{"compound": "clean Cu(111)", "system": "surface Cu atom (bonded to 9 Cu, and to C and W of the adsorbate; 0.2 Å above the adsorbate-free surface's top heavy atom; one of 2 alike) beside the adsorbed product of the step W(CO)5* → W(CO)4* + CO* (earlier: W(CO)6 dissociates at its bond to CO), coverage 1.14 per nm²", "method": "PBEsol ΔSCF on r2SCAN+rVV10 geometries", "remark": "its lab check passed, but had no case like this; the product may have lower forms", "core-level Cu 2p3/2 binding energy (from the Fermi level, calibrated to one measured line) [eV]": 932.60, "core-level Cu 2p3/2 binding-energy shift (relative to the substrate's own line) [eV]": -0.21}